Simulation summary

We ran HISS+SOC on the (100) surface of ScTaO4 (scandium tantalate) [Pmn21] (3.9 Å slab) and found that its electron affinity (EA) is 2.23 eV. When an Al2Sr3Ge4(110) slab [C2/m] (3.9 Å slab) is calculated with HSE, the electron affinity (EA) is 2.46 eV. We ran HISS on LaTaO4 [Cmc21] and found that its computed maximum gap around the Fermi energy is 5.789 eV and its computed E_gap (HOMO-LUMO) is 5.789 eV. When a L10 PtV(101) slab (15.4 Å slab) is calculated with r²SCAN+D3(BJ)-ATM, the computed band gap is 0.00 eV. When a sheet of MgBi2Te4 [R-3m] (2 layers) is calculated with GAM, the electron affinity (EA) is 3.90 eV. When an Al3ZnTi2(10-10) slab [P63/mmc] (4.4 Å slab) is calculated with BEEF-vdW (remark: doubtful: it includes the strain energy of another functional's geometry), the γ_surf is 1.70 J m-2. We ran GGA-PBEsol on the point defect O_{i}^{0} in Al5InN4P2 [Cm] (vs. pure elements, 36 atoms/cell) and found that its formation energy E_f is -2.28 eV. We ran rev-vdW-DF2 on the point defect Va_{Sb}^{0} (site 1 of 4) in AlIn2PSb2 [P3m1] (48-atom simulation cell) (remark: doubtful) and found that its net magnetic moment of the simulation cell (spin only) is 0.458 μB and its maximum spin magnetic moment on a single atom is 0.037 μB. We ran HSE on the point defect F_{i}^{0} in Al2Ga3In3Sb8 [Cm] (vs. pure elements, 48 atoms/cell) (remark: doubtful: it includes the strain energy of another functional's geometry) and found that its formation energy E_f is -2.07 eV. We ran r²SCAN on the point defect Ga_{In} (site 2 of 4) in In5CuNi6 [P-6m2] (1-in-15 replacement) and found that its density of states within about 0.4 eV of the Fermi energy is 0.515 states/eV per atom. When the point defect Cd_{Nb} in NbLaBa2O6 [C2/m] (1-in-4 replacement) is calculated with r²SCAN+rVV10, the ΔE_sub is 11.42 eV. We ran r²SCAN+SOC on the point defect Pt_{i}^{0} in In4Pt3 [R-3m] (28-atom simulation cell) and found that its density of states within about 0.4 eV of the Fermi energy is 0.401 states/eV per atom. When a PdPtCo2(100) slab [P4/nmm] (6.6 Å slab) is calculated with GGA-PBEsol, the average nearest-neighbor distance ⟨d_NN⟩ is 2.448 Å, the extent of the slab's atomic coordinates along the surface normal is 5.478 Å and the shortest interatomic distance d_min is 2.319 Å. We ran HSE on a Ru2LaGeN(100) slab [Cmcm] (7.9 Å slab) and found that its density of states within about 0.2 eV of the Fermi energy is 0.485 states/eV per atom. We ran GGA-PBEsol on the point defect S_{N} (site 2 of 2) in AuZr4N3 [P63/mmc] (1-in-18 replacement) and found that its density of states within about 0.4 eV of the Fermi energy is 0.434 states/eV per atom. When the point defect Sb_{As} in InAsS3 [Pnma] (1-in-8 replacement) is calculated with DFT-LDA, the computed maximum gap around the Fermi energy is 0.739 eV and the computed E_gap (HOMO-LUMO) is 0.739 eV. When Tl3Fr2I5 [C2/m] is calculated with r²SCAN+D3(BJ)-ATM, the heat of formation is -1.28 eV atom⁻¹. We ran TASK on the point defect S_{Se} in GdNaSe2 [R-3m] (25% S-doped) and found that its net magnetic moment of the simulation cell (spin only) is 14 μB and its maximum spin magnetic moment on a single atom is 6.772 μB. When the point defect Va_{Se}^{0} (4-fold site) in SnYSe2O [P4/nmm] (30-atom simulation cell) is calculated with rVV10, the density of states within about 0.4 eV of the Fermi energy is 0.221 states/eV per atom. When PtNb4 [Fmmm] is calculated with HSE, the computed band gap is 0.00 eV. When InBSb2 [P3m1] is calculated with optB88-vdW, the computed band gap is 0.00 eV. We ran GGA-PBEsol on a BiIn4(001) slab [C2/m] (5.5 Å slab) (remark: doubtful) and found that its density of states within about 0.2 eV of the Fermi energy is 0.418 states/eV per atom. We ran PET-OMat-S (machine-learned potential) on a neutral As-on-P antisite (site 2 of 2) in In3PAsSb [Pmm2] (24-atom cell, from the pure elements) and found that its formation energy E_f is -0.07 eV. We ran mBEEF on Pt2RhCoFe8 [C2/m] and found that its net magnetization is 2.29 μB per atom. When a PdRbCsSe2(010) slab [Imm2] (19.0 Å slab) is calculated with GGA-PBEsol, the γ_surf is 0.40 J m-2. When the point defect Pt_{Zr}^{0} (4-fold site) in PtZr6Ge2 [P31m] (vs. pure elements, 27 atoms/cell) is calculated with SevenNet-l3i5 (machine-learned potential), the formation energy E_f is -0.37 eV. When the point defect Ge_{As} in Cd3AsI3 [Pm] (1-in-4 replacement) is calculated with PET-OMat-S (machine-learned potential), the ΔE_sub is 1.28 eV. We ran HSE on a slab model of the (11-20) surface of MgCN2 (magnesium cyanamide) (thickness ~8 Å, Cd replacing the outermost Mg atoms) and found that its computed minimum vertical band gap is 3.928 eV. We ran r²SCAN+rVV10 on the point defect Si_{Ga} (site 1 of 2) in Ga2FeRu4Mn [P4/mmm] (1-in-8 replacement) (remark: doubtful: the average over energy may be far from the value at the Fermi level itself, and can even change the other way) and found that its spin polarization around the Fermi energy is 64.97 %. We ran GGA-PBEsol on a ZnAgAuPt(110) slab [P4mm] (4.1 Å slab) and found that its workfunction is 4.91 eV. When CuZr2Si4 [Cmcm] is calculated with r²SCAN, the cell length a is 3.690 Å, the lattice constant b is 33.04 Å, the lattice parameter c is 3.675 Å, the ρ is 5.312 g/cm^3, the average nearest-neighbor distance ⟨d_NN⟩ is 2.549 Å and the shortest interatomic distance d_min is 2.379 Å. When Ag3Zn3In [P63/m] is calculated with SG4, the density of states within about 0.4 eV of the Fermi energy is 0.247 states/eV per atom.